Simulation summary

Q: What does DFT (r2SCAN) give for Pb₃Sn₂Se₂Te₃ (Imm2, orthorhombic)?
A: The formation energy per atom is -0.5 eV/atom.

Q: What does vdW-DF3-opt1 give for intermetallic Sc₄RhPd₃ (P4/mmm, tetragonal)?
A: The formation energy per atom is -1.0 eV/atom.

Q: What does DFT (r2SCAN) give for ZrCo₂BSi (I4mm, tetragonal)?
A: The formation energy per atom is -0.7 eV/atom.

Task: estimate the OFR2 result for AuGeAs (R3m, rhombohedral).
Answer: formation energy per atom 0.0 eV/atom

Q: What does DFT (PBEsol) give for the potassium actinium yttrium selenide K₂AcYSe₄ (P2/m, monoclinic)?
A: The formation energy per atom is -1.8 eV/atom.

Q: What does hybrid DFT (HSE06) give for D1a WNi₄?
A: The formation energy per atom is 0.1 eV/atom.

Task: estimate the r2SCAN+rVV10 result for SrPdPt2O6 (Cmmm).
Answer: formation energy per atom -1.2 eV/atom

Q: What does PET-OMat-S (machine-learned potential) give for ScRuGa (Imma)?
A: The formation energy per atom is -0.6 eV/atom.